{"compound": "beta-GaAlO₃", "system": "(100) slab, film 11.7 angstroms in thickness", "method": "SevenNet-0 (machine-learned potential)", "surface energy [J/m2]": 0.60}
{"compound": "Ga3AlAs2Bi2", "space_group": "Pm", "method": "PBE+D3(BJ)", "remark": "doubtful: it includes the strain energy of another functional's geometry", "energy of formation [eV/atom]": -0.07}